We ran r2SCAN on the 24 In atoms in a-InGaZnO4 obtained at a quenching rate of 270 K ps⁻¹ (defect-free, melt-quenched sample 1) (remark: not checked against measurements; a learned potential made the glass) and found that its standard deviation of the initial-state In 1s core-level shift across atoms is 0.20 eV, its most negative deviation of the initial-state indium 1s binding energy from its mean is -0.31 eV and its maximum initial-state In 1s CLS (site BE minus the atoms' mean BE) is 0.61 eV.